Simulation summary

In2Ga3N5 [C2]
functional: GGA-PBEsol
formation energy: -0.32 eV per atom

Laves phase Bi2Rb
functional: r²SCAN
remark: doubtful
density of states within about 0.4 eV of the Fermi level: 0.403 states/eV per atom

Si2Zr3, (100) thin film, thickness ≈ 11 Å, As substituted for the outermost Si
functional: r²SCAN
density of states within about 0.2 eV of the Fermi level: 0.865 states/eV per atom

tetragonal InLiO [P4/mmm, tetragonal], neutral In-on-Li antisite defect (InLi), 24-atom supercell, referenced to the pure elements
functional: LDA
formation energy: 1.56 eV

ScIn2AlO6 [Cm]
functional: GGA-PBE
lattice constant a: 13.11 Å
lattice constant b: 3.272 Å
lattice constant c: 6.249 Å

cubic LiNaSe [F-43m, cubic], (110) facet, 4.6 Å thick layer
functional: GGA-PBE
remark: doubtful: the cells may differ in a second way, such as a distortion that only some of them made, so their differences needn't come from the stated change
surface energy: 0.25 J/m²

rhombohedral C2NbSi [R3m, rhombohedral], N on the C site (NC) (next to 3 Nb and 1 Si), on 1 of 14 sublattice sites
functional: optB88-vdW
remark: doubtful: it includes the strain energy of another functional's geometry
substitution energy: -2.27 eV

trigonal PbSe3Sn [P3m1, trigonal], 2D slab, 2-layer
functional: LDA
computed band gap: 0.00 eV

AlN3Sc2, (10-10) thin film, film thickness ~8 Å, {211}-oriented with respect to the parent cubic axes, Ga in place of the outermost Sc
functional: GGA-PBEsol
electron affinity: 5.13 eV

rhombohedral ordered CdSe0.5Te0.5 [R3m, rhombohedral], Au on the Cd site (AuCd) (next to 1 Se and 3 Te), on 1 of 14 sublattice sites
functional: r²SCAN
lattice constant a: 4.454 Å
lattice constant c: 22.11 Å
mean distance from the doped site to its 4 nearest neighbours: 2.677 Å
change in volume per atom: -1.078 %

ferroelectric orthorhombic O2Zr, (010) facet, 10.1 Å thick layer
functional: rigid-ion Morse (force field)
surface energy: 2.84 J/m²
measured: O2Zr (monoclinic, P21/c): mean surface energy 3.4 J/m² (surface enthalpy, anhydrous surface, averaged over facets, calorimetry on nanoparticles)

orthorhombic SiTi [Cmmm, orthorhombic]
functional: GGA-PBE
remark: doubtful: it includes the strain energy of another functional's geometry
formation energy: -0.53 eV per atom
measured: SiTi (Pnma): formation enthalpy -39.2 kcal/mol (298 K)

PtGe4 [P4/nbm]
functional: AM05
remark: doubtful: it includes the strain energy of another functional's geometry
formation energy: -0.15 eV per atom

BaS, (110) film, about 11 Å thick
functional: PW91
electron affinity: 2.00 eV

monoclinic InN6Sc3Y2 [C2/m, monoclinic]
functional: PET-OMat-S (machine-learned potential)
volume: 12.8 Å³ per atom

monoclinic ordered NaCl0.6Br0.4 [C2/m, monoclinic]
functional: PET-MAD-S 1.6 (machine-learned potential)
volume: 23.7 Å³ per atom

tetragonal ordered Hf0.5Zr0.5O2 [I4_1/a, tetragonal], N on the O site (NO), with 12.5% nitrogen
functional: mBJ
net spin moment of the cell: 1 μB
largest spin moment on one atom: 0.589 μB

orthorhombic Ag2Ga2Se3Te [Fmm2, orthorhombic], Mg on the Ga site (MgGa), on 1 of 8 sublattice sites
functional: r²SCAN
substitution energy: -0.96 eV

tetragonal HfO4Si [I4_1/amd, tetragonal], (110) facet, 4.7 Å thick layer
functional: GGA-PBE
electron affinity: 3.87 eV

monoclinic Al3N6Sc2Y [P2/m, monoclinic]
functional: r²SCAN
density: 4.336 g/cm³
mean distance to the nearest neighbour: 2.048 Å
lattice constant a: 5.517 Å
lattice constant b: 3.093 Å
lattice constant c: 7.717 Å
β of the conventional cell: 90.97 °

HfZrGe2 [Pmmn], (100) surface, 4.0 Å film
functional: GGA-PBE
density of states within about 0.2 eV of the Fermi level: 0.996 states/eV per atom

rhombohedral F3H6La2Y [R-3m, rhombohedral]
functional: SevenNet-l3i5 (machine-learned potential)
volume: 15.8 Å³ per atom

Mo2ReS5Se [Cm]
functional: PBE+D3(BJ)
density of states within about 0.2 eV of the Fermi level: 0.447 states/eV per atom

orthorhombic O5Ta2 [Cmmm, orthorhombic], (010) facet, 19.5 Å thick layer
functional: GGA-PBEsol
electron affinity: 4.72 eV
measured: O5Ta2 (phase not stated): electron affinity 3.3 eV